Computed values

Formula  Case  Method  Remark  E_sol (ref. bulk Ta) [eV]
Ta atom inserted into amorphous WN  initially placed in the largest voids and relaxed, averaged over sites  RPBE on r2SCAN geometries  not checked against measurements; a learned potential made the glass  -0.82